We ran r2SCAN+rVV10 on a T-phase (P42/nmc) Hf0.5Zr0.5O2 (112) film with 8 layers of metal ions and vacuum on both sides (indexed on a 3.6 × 3.6 × 5.2 Å cell, Hf and Zr in alternate planes, with 3 HF taken up on each face per 37 Å² cell) (remark: not checked against measurements; it may have no barrier to the lower form; only metastable) and found that its mean cation–anion bond length in cation layer 1 (numbered from the surface, average of the two faces) is 2.096 Å, its mean cation–anion bond length in cation layer 2 (numbered from the surface, average of the two faces) is 2.108 Å, its mean cation–anion bond length in cation layer 3 (numbered from the surface, average of the two faces) is 2.142 Å and its mean cation–anion bond length in cation layer 4 (numbered from the surface, average of the two faces) is 2.136 Å. When an unsupported 4-cation-layer HfO2 (010) slab cleaved from the centrosymmetric orthorhombic Pbcn phase (indexed on a 4.9 × 5.7 × 5.2 Å cell, bare) is calculated with r2SCAN+rVV10 (remark: not checked against measurements), the mean cation–anion bond length in cation layer 1 (numbered from the surface, average of the two faces) is 2.037 Å and the mean cation–anion bond length in cation layer 2 (numbered from the surface, average of the two faces) is 2.080 Å. We ran r2SCAN+rVV10 on an unsupported 8-cation-layer (011) slab cleaved from ferroelectric o-ZrO2 (Pca21) (polar axis c, with 1 × (O replaced by 2 Cl) on each face per 38 Å² cell, faces named by its polarization as cut) (remark: not checked against measurements; the film left that phase as it relaxed, and what it became depends on the search) and found that its mean cation–anion bond length in cation layer 1 (numbered from the positively polarized face) is 2.165 Å, its mean cation–anion bond length in cation layer 2 (numbered from the positively polarized face) is 2.179 Å, its mean cation–anion bond length in cation layer 3 (numbered from the positively polarized face) is 2.151 Å, its mean cation–anion bond length in cation layer 4 (numbered from the positively polarized face) is 2.150 Å, its mean cation–anion bond length in cation layer 5 (numbered from the positively polarized face) is 2.150 Å and its mean cation–anion bond length in cation layer 6 (numbered from the positively polarized face) is 2.151 Å.